Calculated properties

[HSE] In₄Bi₃SbO₈ (space group R3̄m, No. 166) (remark: doubtful): average DOS within approximately ±0.4 eV of the Fermi level = 0.148 states/eV per atom
[r²SCAN] Nb₄InC₂O (space group P6̄m2, No. 187): average DOS within approximately ±0.4 eV of the Fermi level = 0.423 states/eV per atom
[HSE12s] La2Pt3AgGe4 (space group C222): average DOS within approximately ±0.4 eV of the Fermi level = 0.354 states/eV per atom
[r²SCAN] CuAu₁₁Si₂ (space group Immm, No. 71), mid pair: average DOS within approximately ±0.4 eV of the Fermi level = 0.296 states/eV per atom, E(pair) − E(isolated defects) = -0.053 eV
[r²SCAN+D3(BJ)-ATM] Nb3Ru (space group Fm-3m) (remark: doubtful: the k-mesh, or the interpolation on it, may be too coarse): average DOS within approximately ±0.4 eV of the Fermi level = 0.588 states/eV per atom
[r²SCAN+SOC] Mg4Pd3Au (space group R-3m), neutral Pd-on-Au antisite, 32-atom cell: average DOS within approximately ±0.4 eV of the Fermi level = 0.340 states/eV per atom
[optB88-vdW] Ta2WSnS8 (space group P1), P substituting for S (site 4 of 8), 1 in 16: average DOS within approximately ±0.4 eV of the Fermi level = 0.321 states/eV per atom
[rev-vdW-DF2] CaLa₂Ru (space group C2/m, No. 12), Ru(La)⁰ center (3-fold site), 24-atom supercell: average DOS within approximately ±0.4 eV of the Fermi level = 0.875 states/eV per atom
[vdW-DF-cx] La₄CoBiSb (space group Amm2, No. 38): average DOS within approximately ±0.4 eV of the Fermi level = 0.686 states/eV per atom, mixing enthalpy with respect to Cmmm La₄CoBi₂ and Cmmm La₄CoSb₂ = 0.603 meV per atom
[r²SCAN+SOC] NaTi₅Se₈ (space group C2/m, No. 12), Seᵢ⁰ center, 28-atom supercell: average DOS within approximately ±0.4 eV of the Fermi level = 0.627 states/eV per atom
[r²SCAN+rVV10] LaNiGa (space group P63/mmc), neutral Ni vacancy, 24-atom cell: average DOS within approximately ±0.4 eV of the Fermi level = 0.962 states/eV per atom
[HISS] La2Rh3Au (space group R-3m), neutral Rh-on-La antisite, 24-atom cell: average DOS within approximately ±0.4 eV of the Fermi level = 0.489 states/eV per atom
[rVV10] TaWV2S8 (space group Pmm2), Al substituting for V (site 1 of 2), 1 in 4: average DOS within approximately ±0.4 eV of the Fermi level = 0.544 states/eV per atom, spin polarisation near the Fermi level = 1.17 %, largest local magnetic moment (spin contribution) = 0.186 μ_B
[DFT-LDA] UFeAs₂ (space group P4/nmm, No. 129): average DOS within approximately ±0.4 eV of the Fermi level = 1.731 states/eV per atom
[HSE] Ca2Pd3Au (space group R-3m), neutral Ca vacancy, 24-atom cell: average DOS within approximately ±0.4 eV of the Fermi level = 0.303 states/eV per atom
[r²SCAN] beta-ZrSi (space group Cmcm, No. 63), Bi(Si) center, 1 in every 12 substituted: average DOS within approximately ±0.4 eV of the Fermi level = 0.388 states/eV per atom
[GGA-PBEsol] CuIn₄MnSe₈ (space group R3m, No. 160), Vac(In)⁰ center (6-fold site), 28-atom supercell: average DOS within approximately ±0.4 eV of the Fermi level = 0.421 states/eV per atom, spin polarisation near the Fermi level = 22.09 %, total magnetic moment per cell = 5.21 μ_B, largest local magnetic moment (spin contribution) = 3.166 μ_B
[r²SCAN+SOC] Y₂RuIr₃Si₄ (space group C222, No. 21), In(Si) center (site 2 of 3), 1 in every 12 substituted: average DOS within approximately ±0.4 eV of the Fermi level = 0.450 states/eV per atom
[SOGGA] TaMoRuCo2Rh3 (space group Pm): average DOS within approximately ±0.4 eV of the Fermi level = 0.806 states/eV per atom, mixing enthalpy with respect to Amm2 TaMoRuCo₅ and Amm2 TaMoRuRh₅ = 31.24 meV per atom
[r²SCAN] Y₄CNSe₂ (space group P2/m, No. 10), Vac(Se)⁰ center (site 2 of 2), 32-atom supercell: average DOS within approximately ±0.4 eV of the Fermi level = 0.291 states/eV per atom
[r²SCAN] ZrTaCo4 (space group F-43m) (remark: doubtful: the average over energy may be far from the value at the Fermi level itself, and can even change the other way): average DOS within approximately ±0.4 eV of the Fermi level = 1.062 states/eV per atom
[HSEsol] Mg₃Y₃IrAgCu (space group P3, No. 143), Cu(Mg)⁰ center, 27-atom supercell: average DOS within approximately ±0.4 eV of the Fermi level = 0.624 states/eV per atom
[GGA-PBEsol] Ti4V2C3N3 (space group P3m1), neutral C-on-N antisite (site 3 of 3), 48-atom cell: average DOS within approximately ±0.4 eV of the Fermi level = 0.418 states/eV per atom
[r²SCAN] ZrNb₂Al (space group P4/mmm, No. 123), In(Al) center, 1 in every 8 substituted: average DOS within approximately ±0.4 eV of the Fermi level = 0.893 states/eV per atom